a calculation of effective masses (r2SCAN on HSE06+D3's structure, without spin-orbit coupling) predicts that monoclinic lanthanum magnesium iodide LaMg2I7 in C2/m (remark: or more) has a heaviest principal electron mass of 50 m₀. r2SCAN+rVV10 gives monoclinic lanthanum indium iodide LaIn2I5 in P2_1/m (remark: or more) a heaviest principal electron mass of 50 m₀. r2SCAN predicts that monoclinic Si12O23 in C2 (remark: or more) has a heaviest principal electron mass of 50 m₀ and a hole effective mass in the heaviest direction of 50 m₀. r2SCAN predicts that γ-Bi2WO6 (remark: or more) has a heaviest principal electron mass of 50 m₀.